O vacancy near the interface of the (001) face of monoclinic ZrO2 on amorphous SiO2, m-ZrO2, 3.5 Å from interface 2, 3×Zr coordination by TASK (remark: one site in one model; the defect moves or rebonds away from this site; a nearby site is lower; a lower state of another sort isn't counted; the same calculation in HSE06 missed its lab check) -> (+2/+1) charge transition level above the VBM of monoclinic ZrO2 3.44 eV